| formula | symmetry | system | method | remark | theoretical energy gap [eV] |
|---|---|---|---|---|---|
| tetragonal Ni4Ta3 | I4/mmm, no. 139 | uniaxial strain ∥ [100]: +2%, transverse dimensions constant | DFT (LDA) | - | 0.0 |
| orthorhombic Sn3Pb4S7 | Imm2, no. 44 | - | hybrid DFT (HSE06) | - | 0.2 |
| monoclinic Bi2Cu4AgNi5 | Cm, no. 8 | using the Ni5AgCu4Sn2 cell parameters | hybrid DFT (HSE06) | - | 0.0 |
| PtPd2NiGe4 | Pm | +3% uniaxial strain along [001] | hybrid DFT (HSE06) | - | 0.0 |
| monoclinic Al3InSTe5 | Cm, no. 8 | pressurized to 3 GPa | r²SCAN+rVV10 | - | 0.8 |
| orthorhombic Zn4SeSTe2 | Aem2, no. 39 | - | DD-RSH-CAM | - | 2.6 |
| trigonal Nb2Mg4O9 | P3, no. 143 | - | DFT (r2SCAN) | - | 2.5 |
| trigonal BeHg2SeTe2 | P3m1, no. 156 | - | DFT (r2SCAN) | doubtful: the gap is so narrow that the bands may be crossed or inverted | 0.1 |